AlAg8 (space group #139) (-3% biaxial strain in the (110) plane) was studied in r²SCAN, where its out-of-plane strain normal to (110) equals 4.511 %.
Al3PSb2 (space group #119) (-0.5% biaxial strain in the (110) plane) was studied in r²SCAN, where its out-of-plane strain normal to (110) equals 0.468 %.
Within r²SCAN, Sn2Rh (space group #140) (+3% biaxial strain in the (110) plane) is found to have an out-of-plane strain normal to (110) of -2.327 %.
Within HSE06, ScGaAlN3 (space group I4mm) (+4.5% biaxial strain in the (110) plane) is found to have an out-of-plane strain normal to (110) of -3.234 %.
Within r²SCAN, AlBN2 (space group #115) (-0.75% biaxial strain in the (110) plane) is found to have an out-of-plane strain normal to (110) of 0.657 %.
Al2ZnSe4 (space group #121) (+1% biaxial strain in the (110) plane) was studied in HSE06, where its out-of-plane strain normal to (110) equals -0.338 %.
GaAgTe2 (space group #122) (+3% biaxial strain in the (110) plane) was studied in HSE06, where its out-of-plane strain normal to (110) equals -2.211 %.
zircon-type ZrSiO4 (+1% biaxial strain in the (110) plane) was studied in r²SCAN, where its out-of-plane strain normal to (110) equals -1.187 %.
Co3Fe2Mn (space group #123) (+2.4% biaxial strain in the (110) plane) was studied in r²SCAN, where its out-of-plane strain normal to (110) equals -1.403 %.
L10 MnPt (+0.75% biaxial strain in the (110) plane) was studied in r²SCAN, where its out-of-plane strain normal to (110) equals -0.761 %.
TaCo2B2 (space group I4/mmm) (-2.25% biaxial strain in the (110) plane) was studied in r²SCAN, where its out-of-plane strain normal to (110) equals 1.242 %.
W2B (space group I4/mcm) (+0.75% biaxial strain in the (110) plane) was studied in r²SCAN, where its out-of-plane strain normal to (110) equals -0.580 %.
Within HSE06, MgZnTe2 (space group I-42d) (-0.5% biaxial strain in the (110) plane) is found to have an out-of-plane strain normal to (110) of 0.419 %.
Within r²SCAN, V3HfP2 (space group #107) (+1.5% biaxial strain in the (110) plane) is found to have an out-of-plane strain normal to (110) of -0.657 %.
PtS (space group P42/mmc) (-2.4% biaxial strain in the (110) plane) was studied in HSE06, where its out-of-plane strain normal to (110) equals 3.945 %.
Within r²SCAN, GaFe7 (space group #139) (+1.5% biaxial strain in the (110) plane) is found to have an out-of-plane strain normal to (110) of -2.087 %.
Within r²SCAN, Y2CoPtB (space group P4/mmm) (+1.5% biaxial strain in the (110) plane) is found to have an out-of-plane strain normal to (110) of -1.357 %.
Sn3GeO8 (space group P-4m2) (+1% biaxial strain in the (110) plane) was studied in r²SCAN, where its out-of-plane strain normal to (110) equals -1.123 %.
InAgTe2 (space group #121) (+1% biaxial strain in the (110) plane) was studied in r²SCAN, where its out-of-plane strain normal to (110) equals -0.137 %.
Within r²SCAN, ThSi2-type YSi2 (+1.5% biaxial strain in the (110) plane) is found to have an out-of-plane strain normal to (110) of -0.973 %.
Within r²SCAN, SnNi3 (space group #139) (-1% biaxial strain in the (110) plane) is found to have an out-of-plane strain normal to (110) of 1.054 %.
Within r²SCAN, Al3Ru2 (space group #139) (-4.5% biaxial strain in the (110) plane) is found to have an out-of-plane strain normal to (110) of 2.660 %.
In2MgSe4 (space group #121) (-0.8% biaxial strain in the (110) plane) was studied in HSE06, where its out-of-plane strain normal to (110) equals 0.337 %.
Pd4Ru2Sc3Zr3 (space group #139) (-1.6% biaxial strain in the (110) plane) was studied in r²SCAN, where its out-of-plane strain normal to (110) equals 1.368 %.